First-principles data

crystal  system  method  remark  result
the reaction MoO2Br2* → MoO2Br* + Br* on Mo(110) precovered with 10.7 CO per nm²  1.12 nm² cell  RPBE//rev-vdW-DF2  it may split as it lands; the saddle has no imaginary mode on a rigid slab; the reactant is unbound in this method, so this means little  activation energy from the adsorbed reactant 0.72 eV
hydrogen loss from adsorbed Ni(CH2CHCH2) (Ni(CH2CHCH2)* → Ni(CH2CHCH)* + H*) on the Ni/Si-terminated NiSi(010) slab with bulk axes b < a < c  -  optB88-vdW//rev-vdW-DF2  the same calculation in rev-vdW-DF2 missed its lab check  activation energy from the adsorbed reactant 0.85 eV
reaction Rh(acac)(cod)* → Rh(cyclo[CCH2CH2CHCHCH2CH2CH])(acac)* + H* on Rh(211) precovered with 11.2 B per nm²  1.78 nm² cell, acac: acetylacetonate, cod: 1,5-cyclooctadiene  RPBE//rev-vdW-DF2  the surface itself rearranges; the reactant is unbound in this method, so this means little  activation energy from the adsorbed reactant 1.04 eV
the reaction (CH3)2NNH2* → CH3N(CH2)NH2* + H* on Ru(0001) precovered with 2.9 CH2CHCH2 per nm²  1.02 nm² cell  rev-vdW-DF2  this method missed its lab check on clean surfaces' barriers  activation energy from the adsorbed reactant 0.58 eV; transition-state energy relative to that on the clean surface, both referenced to the gas phase 0.75 eV
scission of surface-bound CC(O)CC(O)O into surface-bound OC(O)CCO and a carbon adatom on Ir(100)  -  RPBE//rev-vdW-DF2  -  activation energy from the adsorbed reactant 1.00 eV
the reaction Ru(chd)(CO)3* → Ru(cyclo[CH2CHCHCHCHCH])(CO)3* + H* on Al-terminated RuAl(100) precovered with 14.9 Al per nm²  1.61 nm² cell, chd: 1,3-cyclohexadiene  optB88-vdW//rev-vdW-DF2  the same calculation in rev-vdW-DF2 missed its lab check on clean surfaces' barriers; the surface itself rearranges; the layer is metastable  activation energy from the adsorbed reactant 1.63 eV